Calculated properties

crystal & functional & result & measured \\
\hline
YSi–Ge(111) interface & r2SCAN with HSE06 band edges & barrier height Φ$_{Bn}$ 0.433 eV; barrier height Φ$_{Bp}$ 0.220 eV & - \\
InAs/AlSb heterojunction, strained to In$_{0.9}$Ga$_{0.1}$As (110) & HSE06 + spin-orbit coupling & conduction band step from InAs to AlSb 1.18 eV; valence band step from AlSb to InAs -0.295 eV; calculated E$_g$(InAs) 0.328 eV; calculated E$_g$(AlSb) 1.21 eV & the interface of AlSb with InAs: conduction band offset = 1.3 eV (AlSb's edge is the higher); the interface of InAs with AlSb: valence band offset = 0.11 eV (AlSb's edge is the higher, 300 K) \\
Fm-3m Pt(111) on Pnma Ir3Si4(100), fit 2 & r2SCAN+rVV10 & work of separation (WoS) 4.50 J/m²; shortest distance across the interface 2.22 Å; contact potential difference Φ(Pt) − Φ(Ir$_3$Si$_4$) 1.27 eV & - \\
MoSe$_2$(0001) [P6$_3$/mmc] grown on SnS(100) [Pnma] & r2SCAN+rVV10 & work of separation (WoS) 0.384 J/m²; shortest distance across the interface 3.47 Å; interface dipole 0.176 eV & - \\
MgS$_{0.875}$Se$_{0.125}$/Zn$_{0.5625}$Cd$_{0.125}$Mg$_{0.3125}$S$_{0.8125}$Se$_{0.1875}$ heterojunction, strained to GaAs (001) & HSE06 + spin-orbit coupling & conduction band step from MgS$_{0.875}$Se$_{0.125}$ to Zn$_{0.5625}$Cd$_{0.125}$Mg$_{0.3125}$S$_{0.8125}$Se$_{0.1875}$ -0.486 eV; valence band step from Zn$_{0.5625}$Cd$_{0.125}$Mg$_{0.3125}$S$_{0.8125}$Se$_{0.1875}$ to MgS$_{0.875}$Se$_{0.125}$ -0.695 eV; calculated E$_g$(MgS$_{0.875}$Se$_{0.125}$) 4.23 eV; calculated E$_g$(Zn$_{0.5625}$Cd$_{0.125}$Mg$_{0.3125}$S$_{0.8125}$Se$_{0.1875}$) 3.05 eV & - \\
R-3c LaAlO3(11-20) on Pnma YAlO3(001) & r2SCAN+rVV10 & work of separation (WoS) 3.89 J/m²; shortest distance across the interface 1.87 Å; interface dipole -0.0260 eV & - \\
Fm-3m RbBr(100) on P-3m1 BaMg2Bi2(10-11) & r2SCAN+rVV10 & work of separation (WoS) 0.384 J/m²; shortest distance across the interface 2.84 Å; interface dipole -1.51 eV & - \\
Im-3m Li(110) on Pm-3m NdB6(111) & r2SCAN+rVV10 & work of separation (WoS) 1.47 J/m²; shortest distance across the interface 2.23 Å; contact potential difference Φ(Li) − Φ(NdB$_6$) -0.932 eV & - \\